First-principles data

crystal, theory, remark, result
hexagonal PtSb(101̄0)/hexagonal ruthenium(101̄0), r2SCAN+rVV10, -, separation work 3.15 J/m2; shortest interatomic distance across the interface 2.67 Å; work function difference (PtSb minus Ru) -0.231 eV
Im-3m Ta(100) on Pmn21 Cu2HgSiSe4(010), r2SCAN+rVV10, this method failed a lab check: work of separation, separation work 3.01 J/m2